Calculated properties

Calculations on the aqueous conversion of [In(HPO4)(H2O)5]⁺ (octahedral, singlet, ligand bound by 1 phosphoryl O, protonated at phosphoryl O) to [In(HPO4)(H2O)6]⁺ (pentagonal bipyramidal, singlet, ligand bound by 1 phosphoryl O, protonated at phosphoryl O) (balanced by liquid water; ligand, in any protonation state: phosphate) with PBE0-D3(BJ)/SMD//B3LYP-D4 with no outer waters (remark: not checked against measurements) yield a standard Gibbs energy difference (products − reactants) at 25 °C of 27.0 kJ mol⁻¹.